Simulation summary

Task: estimate the HSE06+D3 result for MgIn2Te2O10 in P42/mnm.
Answer: computed minimum direct band gap 2.95 eV, density 6.43 g/cm³ and ΔE vs. competing phases 29 meV atom⁻¹

In the lab, S4 Sr1 Y2 (orthorhombic, Pnma) shows a band gap of 3.1 eV.
Task: estimate the r2SCAN result for cubic S4 Sr1 Y2 in #227.
Answer: computed Eg 2.9 eV

Task: estimate the r2SCAN result for orthorhombic Al4 Sr1 Tb1 in #44.
Answer: density 4.27 g/cm³, ΔE vs. competing phases 92 meV atom⁻¹ and electronic DOS g(EF) 0.41 per eV per atom

Q: What does VASP (PBEsol with hybrid band edges) give for Si co-doped with B (10^19.15 cm⁻³) and As (10^19.1 cm⁻³) and grown at 700 °C (remark: in holes, at the solubility limit)?
A: The doping limit in cm⁻³ (log10) is 17.45.

Q: What does r2SCAN give for monoclinic Al3 Cu5 In2 O10 in #12?
A: The total magnetic moment per atom is 0.0 μB per atom.

Q: What does r2SCAN give for cubic Dy1 Ni4 Sc1 in #216?
A: The ΔHf is -0.4 eV atom⁻¹.

Q: What does r²SCAN+rVV10 give for monoclinic F4 Na1 Tl2 in #12?
A: The V/N is 17 Å³/atom.

Q: What does PBE give for the (111) face of cubic As1 Ni3 in #221 (spin-paired calculation)?
A: The WF is 4.7 eV.